Task: estimate the rev-vdW-DF2 result for a single B-for-Si substitution in the terminating Si plane of PtSi(011) (lattice constants ordered b < a < c).
Answer: height of B above the clean surface's top atoms -0.76 Å, displacement of B from the lattice site 0.76 Å, distance from B to the nearest Pt 2.21 Å, distance from B to the nearest Si 2.40 Å, Bader charge of B 0.23 e and largest displacement of a host atom 0.12 Å

Task: estimate the HSE06 result for an O vacancy with added H near the interface of amorphous HfO2 on amorphous InGa3Zn2O8 (2.5 Å into the amorphous InGa3Zn2O8 from interface 1) (remark: one site in one model; the passivant doesn't stay bonded at the defect; includes a wider rearrangement of the stack; not checked against measurements).
Answer: binding energy (positive if bound) relative to interstitial H 4.9 Å into the amorphous InGa3Zn2O8 (Fermi level at the CBM of amorphous InGa3Zn2O8) 0.00 eV

Q: What does HSE06-D3(BJ)//r2SCAN+rVV10 give for the reaction MoCl5 → MoCl4* + Cl* at a full inhibitor layer of acetic acid (bound by AcOH + OH* → C2H3O2* + H2O; 6.7 per nm²) on amorphous HfO₂ surface with an OH density of 6.7 nm⁻² (A = 1.19 nm² per cell) (remark: not checked against measurements; from a constrained structure, not a true saddle; one patch of a glass that a learned potential made)?
A: The transition-state energy (relative to the separated reactants) is 3.90 eV, the activation barrier (from the adsorbed state) is 5.31 eV and the shift of the transition-state energy by the inhibitor (inhibited less uninhibited surface, each at its best site) is 6.80 eV.

Q: What does harmonic transition-state theory on optB88-vdW//rev-vdW-DF2 give for AlCl₂I(ads) → AlCl₂(ads) + I(ads) on Al₃Sc(111) with mixed Al/Sc termination (remark: the same calculation in rev-vdW-DF2 missed its lab check on barriers)?
A: The log10 of the forward rate constant in s⁻¹ (200 °C) is 11.6, the log10 of the forward rate constant in s⁻¹ (300 °C) is 11.8, the log10 of the forward rate constant in s⁻¹ (400 °C) is 11.9, the log10 of the backward rate constant in s⁻¹ (300 °C, per site at unit coverages) is 10.5 and the log10 of the reaction probability per collision from the gas (300 °C) is 0.0.